- trigonal Te (P3121), (0001) surface, 5.9 Å film: MS2 E_vac − E_CBM 5.23 eV [measured: Te (hexagonal, P3121): electron affinity = 4.44 eV]
- V (Im-3m): DFT (LDA) DOS within ~0.4 eV of E_F 1.620 states/eV per atom
- ZrSnS2Se2 (Pm): optB88-vdW DOS within ~0.2 eV of E_F 0.182 states/eV per atom
- Mg4Ag3Au (Im-3m): DFT (r2SCAN) (remark: doubtful) DOS within ~0.4 eV of E_F 0.308 states/eV per atom